DFT results

Within r2SCAN ΔSCF on r2SCAN+rVV10 geometries, a surface Hf atom (bonded to 6 O, and to Cl of the adsorbate; 1.1 Å below the adsorbate-free surface's top heavy atom) beside reacted SiMe3Cl (split into C3H9Si (on O) and Cl (on Hf)) on bare monoclinic HfO2(001) (coverage 0.95 per nm²) (remark: its lab check passed, but had no case like this; the surface is metastable, as it has a lower form; its calibration, in a metal, may not carry over; other products may be lower; less sure for a transition metal in a compound) is found to have a Hf 4f7/2 BE (vs. E_vac of the adsorbate-free surface, one-point calibration to experiment) of 22.00 eV.
A Hf atom (in C12H33HfN4; bonded to 4 N, and to 2 O of the surface) of reacted Hf(NEtMe)4 (turned into C12H33HfN4 (with H from the slab, on O and Zr)) on ZrO2(-111) (monoclinic, hydroxylated, bridging OH at 4.5 nm⁻²) (θ = 0.75 nm⁻²) was studied in HSE06 ΔSCF on r2SCAN+rVV10 geometries (remark: its lab check passed, but had no case like this; its calibration, in a metal, may not carry over; other products may be lower; less sure for a transition metal in a compound), where its Hf 4f7/2 BE (vs. E_vac of the adsorbate-free surface, one-point calibration to experiment) equals 20.71 eV.
A Hf atom (in Cl3H2HfO3Zr; bonded to 3 O, and to 2 O of the surface) of the adsorbed product of the step Hf-O-H* + ZrCl4 → Hf-O-ZrCl3* + HCl (earlier: HfCl4 binds at O-H and loses Cl as HCl, then H2O replaces the grafted group's Cl with OH, releasing HCl (three times)) on α-cristobalite SiO2(101) with 4.9 single silanols per nm² (coverage 0.61 per nm²) was studied in HSE06 ΔSCF on r2SCAN+rVV10 geometries (remark: its lab check passed, but had no case like this; its calibration, in a metal, may not carry over; the product may have lower forms; less sure for a transition metal in a compound), where its Hf 4f7/2 BE (vs. E_vac of the adsorbate-free surface, one-point calibration to experiment) equals 23.14 eV.
A Hf atom (in C11H13Hf; bonded to H and 11 C, and to 2 Ru of the surface) of reacted HfCp2Me2 (split into C11H13Hf (on Ru) and CH3 (on Ru)) on pristine Ru(0001) (θ = 0.99 nm⁻²) was studied in PBEsol ΔSCF on r2SCAN+rVV10 geometries (remark: its lab check passed, but had no case like this; its calibration, in a metal, may not carry over; other products may be lower; less sure for a transition metal in a compound), where its BE(Hf 4f7/2) relative to the Fermi edge with single-line experimental calibration equals 15.41 eV.
A Hf atom (in C3H8HfN; bonded to N, and to 3 O of the surface) of the adsorbed product of the step O-H* + (O)2Hf(NEtMe)2* → (O)3Hf(NEtMe)* + HNEtMe (earlier: Hf(NEtMe)4 binds at O-H and loses NEtMe as HNEtMe, then the grafted group loses NEtMe as HNEtMe to another O-H) on hydroxylated α-Al2O3(0001), with 15.3 bridging OH per nm² (coverage 0.73 per nm²) was studied in PBEsol ΔSCF on r2SCAN+rVV10 geometries (remark: its lab check passed, but had no case like this; its calibration, in a metal, may not carry over; the product may have lower forms; less sure for a transition metal in a compound), where its Hf 4f7/2 BE (vs. E_vac of the adsorbate-free surface, one-point calibration to experiment) equals 19.32 eV.
Within r2SCAN ΔSCF on r2SCAN+rVV10 geometries, a Hf atom (in Cl3Hf; bonded to 3 Cl, and to Si of the surface) of the adsorbed product of the step Si-H* + HfCl4 → Si-HfCl3* + HCl on Si(111), with one H on each top Si atom (coverage 0.87 per nm²) (remark: its lab check passed, but had no case like this; its calibration, in a metal, may not carry over; the product may have lower forms; less sure, as electrons probably drifted into a level that the hole pulls down; less sure for a transition metal in a compound) is found to have a Hf 4f7/2 BE (vs. E_vac of the adsorbate-free surface, one-point calibration to experiment) of 21.78 eV.